First-principles data

crystal, symmetry, system, method, result
RbAgC2, P42/mmc, -, HSE06, elastic constant C33 14.24 GPa; elastic constant C44 2.66 GPa; Poisson's ratio (Hill average) 0.300
LaTaN2O, P4mm, -, BEEF-vdW, elastic constant C33 141.3 GPa; elastic constant C44 7.80 GPa; Poisson's ratio (Hill average) 0.381
TaWNb2Si4P4, I4mm, -, r2SCAN, elastic constant C33 420.9 GPa; elastic constant C44 104.5 GPa; Poisson's ratio (Hill average) 0.227; longitudinal speed of sound in a polycrystal 6.956 km/s; transverse speed of sound in a polycrystal 4.133 km/s; elastic Debye temperature 553.7 K
BaZnGe2O6, R-3, -, PBEsol, elastic constant C33 191.9 GPa; elastic constant C44 20.60 GPa; Poisson's ratio (Hill average) 0.310; longitudinal speed of sound in a polycrystal 5.704 km/s; transverse speed of sound in a polycrystal 2.992 km/s; elastic Debye temperature 412.6 K
CaPb2S3, P-3m1, -, HSE06, elastic constant C33 93.95 GPa; elastic constant C44 45.84 GPa; Poisson's ratio (Hill average) 0.255; longitudinal speed of sound in a polycrystal 4.171 km/s; transverse speed of sound in a polycrystal 2.392 km/s; elastic Debye temperature 268.5 K
Co4ZnAl3, P4/mmm, on the lattice of Co4ZnGa3, HSE06, elastic constant C33 312.4 GPa; elastic constant C44 144.3 GPa; Poisson's ratio (Hill average) 0.202; longitudinal speed of sound in a polycrystal 7.089 km/s; transverse speed of sound in a polycrystal 4.330 km/s; elastic Debye temperature 631.4 K
Sc2Co3Al, P63/mmc, -, PBEsol, elastic constant C33 244.7 GPa; elastic constant C44 34.35 GPa; Poisson's ratio (Hill average) 0.330; longitudinal speed of sound in a polycrystal 6.175 km/s; transverse speed of sound in a polycrystal 3.114 km/s; elastic Debye temperature 434.8 K
RbMg4PAs2, P4/mmm, on the lattice of CsMg4PAs2, r2SCAN, elastic constant C33 38.99 GPa; elastic constant C44 4.27 GPa; Poisson's ratio (Hill average) 0.263
LiAgAl2Se4, I-42m, -, BLYP, elastic constant C33 57.53 GPa; elastic constant C44 21.53 GPa; Poisson's ratio (Hill average) 0.299; longitudinal speed of sound in a polycrystal 4.133 km/s; transverse speed of sound in a polycrystal 2.213 km/s; elastic Debye temperature 248.6 K
Sr2PtNi3, R-3m, -, HSE06, elastic constant C33 149.6 GPa; elastic constant C44 36.60 GPa; Poisson's ratio (Hill average) 0.318; longitudinal speed of sound in a polycrystal 4.023 km/s; transverse speed of sound in a polycrystal 2.081 km/s; elastic Debye temperature 266.9 K
Zr3ReAl3Si2, P-62m, -, HSE06, elastic constant C33 261.8 GPa; elastic constant C44 109.7 GPa; Poisson's ratio (Hill average) 0.219; longitudinal speed of sound in a polycrystal 6.236 km/s; transverse speed of sound in a polycrystal 3.739 km/s; elastic Debye temperature 477.1 K
ZrPt6Al, P4/mmm, -, r2SCAN, elastic constant C33 337.1 GPa; elastic constant C44 119.2 GPa; Poisson's ratio (Hill average) 0.328; longitudinal speed of sound in a polycrystal 4.620 km/s; transverse speed of sound in a polycrystal 2.338 km/s; elastic Debye temperature 312.9 K
Zn2SeO, P-4m2, -, r2SCAN, elastic constant C33 102.7 GPa; elastic constant C44 38.83 GPa; Poisson's ratio (Hill average) 0.341; longitudinal speed of sound in a polycrystal 4.978 km/s; transverse speed of sound in a polycrystal 2.443 km/s; elastic Debye temperature 321.6 K
LuPt5As, P4/mmm, -, r2SCAN, elastic constant C33 295.4 GPa; elastic constant C44 62.88 GPa; Poisson's ratio (Hill average) 0.348; longitudinal speed of sound in a polycrystal 4.093 km/s; transverse speed of sound in a polycrystal 1.974 km/s; elastic Debye temperature 258.2 K
Sr2NiCuP2, P-6m2, -, r2SCAN, elastic constant C33 123.9 GPa; elastic constant C44 42.47 GPa; Poisson's ratio (Hill average) 0.248; longitudinal speed of sound in a polycrystal 5.377 km/s; transverse speed of sound in a polycrystal 3.110 km/s; elastic Debye temperature 377.1 K
MgTi3Ru4, R-3m, -, PBEsol, elastic constant C33 308.8 GPa; elastic constant C44 99.26 GPa; Poisson's ratio (Hill average) 0.308; longitudinal speed of sound in a polycrystal 6.255 km/s; transverse speed of sound in a polycrystal 3.294 km/s; elastic Debye temperature 453.1 K
V2MoTiN4, P-6m2, -, PBEsol, elastic constant C33 767.6 GPa; elastic constant C44 234.3 GPa; Poisson's ratio (Hill average) 0.232; longitudinal speed of sound in a polycrystal 9.549 km/s; transverse speed of sound in a polycrystal 5.641 km/s; elastic Debye temperature 892.0 K
La3ZnN, P4/mmm, -, PBEsol, elastic constant C33 104.2 GPa; elastic constant C44 37.63 GPa; Poisson's ratio (Hill average) 0.276; longitudinal speed of sound in a polycrystal 3.857 km/s; transverse speed of sound in a polycrystal 2.145 km/s; elastic Debye temperature 248.8 K
Ti2ZrCo3, P4/mmm, -, r2SCAN, elastic constant C33 328.7 GPa; elastic constant C44 50.22 GPa; Poisson's ratio (Hill average) 0.355; longitudinal speed of sound in a polycrystal 5.922 km/s; transverse speed of sound in a polycrystal 2.809 km/s; elastic Debye temperature 392.7 K
ordered Cs0.5K0.5ZnP, P-3m1, on the lattice of CsKZn2As2, PBEsol, elastic constant C33 42.55 GPa; elastic constant C44 15.03 GPa; Poisson's ratio (Hill average) 0.157; longitudinal speed of sound in a polycrystal 3.932 km/s; transverse speed of sound in a polycrystal 2.507 km/s; elastic Debye temperature 270.7 K
SrTlO6Br, P312, on the lattice of SrTlO6I, HSE06, elastic constant C33 77.41 GPa; elastic constant C44 24.23 GPa; Poisson's ratio (Hill average) 0.293; longitudinal speed of sound in a polycrystal 4.400 km/s; transverse speed of sound in a polycrystal 2.379 km/s; elastic Debye temperature 318.5 K
TaPd5Si, P4/mmm, -, optB88-vdW, elastic constant C33 258.9 GPa; elastic constant C44 52.74 GPa; Poisson's ratio (Hill average) 0.373; longitudinal speed of sound in a polycrystal 4.733 km/s; transverse speed of sound in a polycrystal 2.131 km/s; elastic Debye temperature 285.9 K
GeS2, P42/nmc, -, r2SCAN+D3(BJ), elastic constant C33 27.82 GPa; elastic constant C44 11.97 GPa; Poisson's ratio (Hill average) 0.261
InB2NSb2, P3m1, on the lattice of GaB2NSb2, HSE06, elastic constant C33 321.4 GPa; elastic constant C44 47.98 GPa; Poisson's ratio (Hill average) 0.296; longitudinal speed of sound in a polycrystal 6.011 km/s; transverse speed of sound in a polycrystal 3.234 km/s; elastic Debye temperature 426.4 K